LaCo2Ag (P4/mmm); HSE12s; net magnetic moment μ: 0.7 μB/atom
Mn2FeSi (P4/mmm), in the unit cell of Mn2FeZn; vdW-DF-cx; net magnetic moment μ: 1.2 μB/atom